{"compound": "NbZrN", "space_group": "P4/nmm, #129", "system": "neutral missing N atom", "method": "r²SCAN", "change of the net moment by a vacancy [μB]": 0.00}
{"compound": "ZrGeTe4", "space_group": "Cmc2_1, #36", "system": "neutral missing Ge atom", "method": "r2SCAN+rVV10", "change of the net moment by a vacancy [μB]": 0.00}
{"compound": "Cr2TeO6", "space_group": "P4_2/mnm, #136", "system": "neutral missing Cr atom", "method": "r2SCAN+U", "change of the net moment by a vacancy [μB]": 0.00}
{"compound": "CuNi3O6", "space_group": "R3", "system": "neutral O vacancy", "method": "r²SCAN", "change of the net moment by a vacancy [μB]": 2}
{"compound": "InPtLi2", "space_group": "F-43m, #216", "system": "neutral missing Pt atom", "method": "r²SCAN", "change of the net moment by a vacancy [μB]": 0.00}
{"compound": "Sn2Pd5Mn3", "space_group": "R-3m, #166", "system": "neutral missing Mn atom", "method": "r²SCAN", "change of the net moment by a vacancy [μB]": -4.34}
{"compound": "BeAl2SiN4", "space_group": "Pc", "system": "neutral Si vacancy", "method": "r²SCAN", "change of the net moment by a vacancy [μB]": 0.00}
{"compound": "NaLiAs2S4", "space_group": "P1", "system": "neutral S vacancy", "method": "r²SCAN", "change of the net moment by a vacancy [μB]": 0.00}
{"compound": "Pt2MnCa2", "space_group": "Immm, #71", "system": "neutral missing Mn atom", "method": "r²SCAN", "change of the net moment by a vacancy [μB]": 4.26}
{"compound": "pyroxene-type GaBiO3", "system": "neutral missing O atom", "method": "r²SCAN", "change of the net moment by a vacancy [μB]": 0.00}
{"compound": "rhombohedral Bi2Te3", "space_group": "R-3m", "system": "neutral Te vacancy", "method": "r2SCAN+D4", "change of the net moment by a vacancy [μB]": 0.00}
{"compound": "Sn2IrCa2", "space_group": "C2/m, #12", "system": "neutral missing Ca atom", "method": "r²SCAN", "change of the net moment by a vacancy [μB]": 0.00}